Simulation summary

With MACE-MPA-0 (machine-learned potential), we obtain for hexagonal Cd$_{12}$Gd$_3$La in P$\bar{6}$m2 a volume of 25.2 Å³/atom.
With DFT (PBEsol), we obtain for tetragonal MnCrV$_4$ in P4/mmm a volume of 12.2 Å³/atom.
Calculations on monoclinic CaBa$_2$B$_2$Se$_6$ in C2/m with hybrid DFT (HSE06) yield a volume of 27.8 Å³/atom.
Calculations on HgGe2S2 in R-3m with DFT (r2SCAN) yield a volume of 24.2 Å³/atom.